DFT results

With LDA, we obtain for HfMn2 intermetallic in P63/mmc (-1% biaxial strain in the (11-20) plane) an electronic DOS in a window of about ±0.4 eV centered on the Fermi energy of 1.286 states/eV per atom, a ΔE vs. the undeformed cell of 2.087 meV/atom and an avg. in-plane stress (+ = tension) of -2.476 GPa. With rigid-ion Morse (force field), we obtain for magnesium zinc oxide (Mg5Zn2O7) in C2/m (+4.5% uniaxial strain along [010], other dimensions held) a ΔE vs. the undeformed cell of 14.44 meV/atom and a uniaxial tensile stress (negative in compression) of 9.852 GPa. With LDA, we obtain for AgGaTeSe in Pm an average volume per atom of 22.0 Å³/atom. With PBE, we obtain for hafnium titanium niobium nitride (Hf2Ti2NbN5) in R3m (+0.5% biaxial strain in the (0001) plane) a computed energy band gap of 0.00 eV. With HSEsol, we obtain for a nanosheet of titanium vanadium sulfide (TiVS4) (remark: doubtful) a net magnetic moment μ of 0.19 μB per atom. Calculations on NbTaN2 in P-6m2 with LDA yield a formation energy of -1.53 eV per atom. Calculations on ordered Ge0.2Si0.8 in Cm with PBE yield a computed energy band gap of 0.58 eV. In experiments on Ge0.2Si0.8 (alloy, amorphous), the optical gap is 1.62 eV (film, hydrogenated (a-Si1-xGex:H), glow discharge). With Tersoff (force field), we obtain for GeSi3 in P-4m2 (+2.4% biaxial strain in the (100) plane) a lowest zone-center optical phonon frequency (negative if imaginary) of 208.4 1/cm.